DFT results

[r2SCAN+U] gamma-LiFeO₂, at 300 K: a-axis lattice thermal conductivity of a single 100 nm grain = 4.4 W/(m K), b-axis lattice thermal conductivity of a single 100 nm grain = 4.4 W/(m K), grain-interior phonon thermal conductivity parallel to c at 100 nm grain size = 4.0 W/(m K)
[r2SCAN meta-GGA] Ta2FePtSn2 (I-42d), at 300 K: a-axis lattice thermal conductivity of a single 100 nm grain = 5.9 W/(m K), b-axis lattice thermal conductivity of a single 100 nm grain = 5.9 W/(m K), grain-interior phonon thermal conductivity parallel to c at 100 nm grain size = 5.1 W/(m K)
[r2SCAN meta-GGA] monoclinic Hf₃NiPd₃As₄ (Pm), at 600 K (remark: metallic, and in good metals electrons carry most of the heat; the lattice part leaves out scattering by electrons, so may be too high): a-axis lattice thermal conductivity of a single 100 nm grain = 0.89 W/(m K), b-axis lattice thermal conductivity of a single 100 nm grain = 1.4 W/(m K), grain-interior phonon thermal conductivity parallel to c at 100 nm grain size = 1.2 W/(m K)
[r2SCAN+rVV10] trigonal Sr₂CaSe₃ (P3̄m1), at 300 K: a-axis lattice thermal conductivity of a single 100 nm grain = 6.4 W/(m K), b-axis lattice thermal conductivity of a single 100 nm grain = 6.4 W/(m K), grain-interior phonon thermal conductivity parallel to c at 100 nm grain size = 5.8 W/(m K)
[r2SCAN meta-GGA] YSnF7 (P21/c), at 600 K: a-axis lattice thermal conductivity of a single 100 nm grain = 1.4 W/(m K), b-axis lattice thermal conductivity of a single 100 nm grain = 1.4 W/(m K), grain-interior phonon thermal conductivity parallel to c at 100 nm grain size = 1.4 W/(m K)
[r2SCAN+rVV10] hexagonal GaS (P6̄m2), at 300 K: a-axis lattice thermal conductivity of a single 100 nm grain = 18 W/(m K), b-axis lattice thermal conductivity of a single 100 nm grain = 18 W/(m K), grain-interior phonon thermal conductivity parallel to c at 100 nm grain size = 0.97 W/(m K)
[r2SCAN+U] Ba3NiTa2O9 (P-3m1), at 600 K: a-axis lattice thermal conductivity of a single 100 nm grain = 2.8 W/(m K), b-axis lattice thermal conductivity of a single 100 nm grain = 2.8 W/(m K), grain-interior phonon thermal conductivity parallel to c at 100 nm grain size = 2.3 W/(m K)
[r2SCAN+rVV10] hexagonal KHg₂O₂I (P6₂22), at 300 K: a-axis lattice thermal conductivity of a single 100 nm grain = 1.4 W/(m K), b-axis lattice thermal conductivity of a single 100 nm grain = 1.4 W/(m K), grain-interior phonon thermal conductivity parallel to c at 100 nm grain size = 0.42 W/(m K)
[r2SCAN+rVV10] TlAcI (R-3m), at 600 K: a-axis lattice thermal conductivity of a single 100 nm grain = 1.0 W/(m K), b-axis lattice thermal conductivity of a single 100 nm grain = 1.0 W/(m K), grain-interior phonon thermal conductivity parallel to c at 100 nm grain size = 0.23 W/(m K)
[r2SCAN+rVV10] rhombohedral Bi₆TeO₁₂ (R3̄), at 300 K: a-axis lattice thermal conductivity of a single 100 nm grain = 1.5 W/(m K), b-axis lattice thermal conductivity of a single 100 nm grain = 1.5 W/(m K), grain-interior phonon thermal conductivity parallel to c at 100 nm grain size = 2.7 W/(m K)
[r2SCAN+U] NiC2O4 (P21/c), at 600 K: a-axis lattice thermal conductivity of a single 100 nm grain = 5.4 W/(m K), b-axis lattice thermal conductivity of a single 100 nm grain = 2.1 W/(m K), grain-interior phonon thermal conductivity parallel to c at 100 nm grain size = 2.8 W/(m K)
[r2SCAN meta-GGA] triclinic Mn₂WSe₄ (P1), at 600 K: a-axis lattice thermal conductivity of a single 100 nm grain = 1.2 W/(m K), b-axis lattice thermal conductivity of a single 100 nm grain = 1.1 W/(m K), grain-interior phonon thermal conductivity parallel to c at 100 nm grain size = 0.97 W/(m K)